Simulation summary

compound & system & theory & remark & energy with respect to the mean of the two adjacent charge states (positive means this state is never stable) [eV] \\
\hline
amorphous InGaZnO₄ with a low mass density of 4.75 g cm⁻³ & O vacancy (charge +1; the missing O was bonded to 1 In, 1 Ga and 1 Zn; nearest metals In at 1.8 Å, Zn at 2.0 Å, Ga at 2.8 Å, In at 3.6 Å and Zn at 4.0 Å) & DFT-HSE06 & not checked against measurements; a learned potential made the glass & 0.53 \\